With r²SCAN, we obtain for AgAl2Te3I [Cm] a Te-site bond distance averaged over the first neighbor shell of 2.685 Å.
With r²SCAN, we obtain for LaAuTe2 [C2/m] a Te-site bond distance averaged over the first neighbor shell of 2.605 Å.
Calculations on monoclinic lead tin mercury telluride (Pb2Sn2HgTe5) [Cm] with r²SCAN yield a Te-site bond distance averaged over the first neighbor shell of 3.195 Å.
With HSE06, we obtain for monoclinic lead cadmium telluride (PbCd3Te4) [Cm] a Te-site bond distance averaged over the first neighbor shell of 2.908 Å.